Simulation summary

Si(100)-(2×1), with one H on each dimer atom, etch step (*Ge)(*Si)(*SiH)SiF + HF(g) → (*Ge)(*SiH)SiF2 + *SiH (HF breaking the Si-Si back bond; Ge in place of one of the site's Si neighbours), 1.18 nm² cell | rev-vdW-DF2//r2SCAN+rVV10 (remark: r2SCAN+rVV10 missed its lab check on barriers) | activation barrier relative to the adsorbed state: 1.52 eV | transition-state energy vs. reactants at infinite separation: 1.18 eV | activation barrier in the reverse direction: 1.96 eV